- InI (Cmcm): HSEsol total magnetic moment per atom 0.00 Bohr magnetons per atom
- CrNb8VO7 (P4/mmm): r2SCAN meta-GGA shear modulus μ 104 GPa, modulus of elasticity in tension 271 GPa
- Cu₂CoSbO₅ (Cmmm): r²SCAN+U+rVV10 ΔEf -0.87 eV atom⁻¹
- Ti₃CrN (Pm-3m): r2SCAN meta-GGA average volume per atom 14.1 Å³/atom
- Sr₄CuO₅ (P4₂/mmc): r2SCAN meta-GGA total magnetic moment per atom 0.00 Bohr magnetons per atom
- YZrIrO₆ (Pca2₁): r²SCAN+rVV10 average volume per atom 11.8 Å³/atom
- GaTaO2 (Pmma): the learned potential PET-MAD, at its own relaxed structure and not DFT's volume V after geometry optimisation with a machine-learned force field 14.78 Å³/atom, MLIP formation energy (MLIP-relaxed structures) -2.149 eV atom⁻¹, MLIP energy above competing phases (MLIP-relaxed structures) 63 meV atom⁻¹
- Ag₂PtHfO₅ (P2₁/m): r2SCAN meta-GGA ρ 9.01 g cm⁻³, E_coh 4.98 eV atom⁻¹
- Cu₂ZnMn(AsO₄)₂ (C2/m): r2SCAN meta-GGA total magnetic moment per atom 0.00 Bohr magnetons per atom
- CoGaSb2 (P212121): r²SCAN+rVV10 total magnetic moment per atom 0.00 Bohr magnetons per atom
- GeRuO₄ (Cmmm): r2SCAN meta-GGA net magnetization 0.00 T
- Ni₂MoSe₅ (P312): r²SCAN+rVV10 ρ 6.59 g cm⁻³, decomposition energy ΔEd (compound minus competing phases) 79 meV atom⁻¹, E_coh 4.10 eV atom⁻¹, density of states at the Fermi level 0.28 per eV per atom
- BaZnSb₂Te₅ (Cmcm): HSEsol total magnetic moment per atom 0.00 Bohr magnetons per atom
- Y2O2(CN2) (Immm), (103) surface: r2SCAN meta-GGA E_surf 0.82 J/m^2
- Li₃Co₃Ga₄ (P-3), double counting: fixed, bands: r2scan, kelvin: 600: r²SCAN+DMFT at 600 K with a fixed double counting DMFT magnetic-ion character of the band-edge states (lesser of the two edge values, 0 if there is no gap or a broad band defines it) 0.00 %
- Lu₃O₄ (P-1): r2SCAN meta-GGA ΔEf -3.63 eV atom⁻¹
- Sn₃As₈ (I2₁3): r2SCAN meta-GGA ΔEf -0.01 eV atom⁻¹
- LaScHfO5 (I4/mmm): r2SCAN meta-GGA ρ 5.67 g cm⁻³, decomposition energy ΔEd (compound minus competing phases) 140 meV atom⁻¹, E_coh 7.28 eV atom⁻¹
- Heusler Rh₂MnGe: r2SCAN meta-GGA shear modulus μ 65 GPa, modulus of elasticity in tension 178 GPa
- MnCrRuO₆ (P4₂nm): r²SCAN+U B0 233 GPa
- VRu₃Si₂ (P4/nmm): r2SCAN meta-GGA maximum local magnetic moment 1.02 μ_B, net magnetization 0.00 T, magnitude of the spin polarisation P at the Fermi energy 0.00 %, energy by which FM order is favored over the best competing order -6 meV per magnetic atom
- La3TiBi5 (P63/mcm): r2SCAN meta-GGA ΔEf -0.94 eV atom⁻¹
- Sc₃Ni₄Pd₈In (I4/mmm): r2SCAN meta-GGA ΔEf -0.58 eV atom⁻¹
- CoTiO₃ (R-3): r²SCAN+U shear modulus μ 77 GPa, modulus of elasticity in tension 204 GPa